Simulation summary

[a collision-limit estimate on ωB97M-V//PBE0-D3(BJ)] gas-phase reaction TeMe(OMe) → TeMe + OMe (remark: not checked against measurements; spin-orbit coupling is treated only roughly): log10 of an upper bound on the high-pressure rate constant in s⁻¹ (200 °C) = -4.6, log10 of an upper bound on the high-pressure rate constant in s⁻¹ (300 °C) = -0.7, log10 of an upper bound on the high-pressure rate constant in s⁻¹ (400 °C) = 2.0
[r²SCAN] amorphous InGaZnO4 (cooled at 3 K/ps), O atom (bonded to 1 Ga and 2 Zn; to 2 Ga and 2 Zn without the defect; 2.97 Å from the defect) at interstitial H (charge +1; as a hydroxyl; nearest metals In at 2.6 Å, Zn at 2.6 Å, In at 2.6 Å, Ga at 2.7 Å and Zn at 2.9 Å) (remark: such values missed their lab check; a learned potential made the glass; includes a lasting rearrangement of the glass): quadrupole coupling C_Q of ¹⁷O = 3.18 MHz, field-gradient asymmetry η = 0.55
[DD-PBE0] N on O's site in amorphous In-Ga-Zn oxide (In:Ga:Zn = 2:1:3), at an O site originally bonded to Zn at 1.98 Å, Zn at 2.08 Å, In at 2.17 Å, In at 2.22 Å (remark: a learned potential made the glass; not checked against measurements, and a related check on crystals missed; a single hole may be bound too weakly; one site in one model): transition level below conduction band (+1/0) = 1.28 eV, transition level below conduction band (0/-1) = 1.05 eV, transition level above valence band (+1/0) = 1.75 eV, transition level above valence band (0/-1) = 1.98 eV
[DD-PBE0] oxygen vacancy point defect in non-crystalline In₂O₃, number of atoms: 180, sample index: 6, Fermi level: CBM, reference: ½O₂ (remark: a learned potential made the glass; not checked against measurements; the highest saddle's energy is only estimated; corrected for the glass's own relaxation): lowest formation energy plus long-range migration barrier (charge +2) = 2.92 eV